Zr₄Zn₂In₅ (#10), neutral zirconium-site vacancy (V_Zr) (13-fold site), vs. pure elements, 33 atoms/cell by DFT-LDA (remark: doubtful: it includes the strain energy of another functional's geometry) => formation energy 2.30 eV
AlBiS₂(010) (#13), 10.5 Å thin film by rev-vdW-DF2 => calculated energy band gap 0.00 eV
In₂GaP₃ (#8), neutral indium-site vacancy (V_In) (site 3 of 4), vs. pure elements, 36 atoms/cell by DFT (PBEsol) (remark: doubtful) => formation energy 3.77 eV
SrZn₂Ge₂(100) (#129), 6.5 Å thin film by HSE12s => workfunction 4.07 eV
NH₄At(110) (#215), 15.4 Å thin film by HSE06 hybrid DFT => calculated energy band gap 3.17 eV
Mg6AuBi2 (P-62m), neutral Au-on-Bi antisite, 27-atom cell, from the pure elements by SCAN (remark: doubtful: it includes the strain energy of another functional's geometry) => formation energy -0.55 eV
Pb₃SnS₄ (#6), neutral tin interstitial (Snᵢ), vs. pure elements, 32 atoms/cell by PET-MAD-S 1.6 (machine-learned potential) (remark: doubtful: it includes the strain energy of another functional's geometry) => formation energy 1.99 eV
WRhPt₃Ni(110) (#63), 8.1 Å thin film by TM => net spin moment 0.13 μB/atom